Calculated properties

Ca3Pd6Ga2 (Im-3m) / r2SCAN / modulus of rigidity (G) 38 GPa / elastic modulus (E) 100 GPa
Sr₅Ta₄O₁₅ (P3̄m1) / r2SCAN / modulus of rigidity (G) 63 GPa / elastic modulus (E) 164 GPa
GdCoIn5 (P4/mmm) / r2SCAN / modulus of rigidity (G) 41 GPa / elastic modulus (E) 104 GPa
BaCu₆As₂ (P4/mmm) / r2SCAN / modulus of rigidity (G) 28 GPa / elastic modulus (E) 75 GPa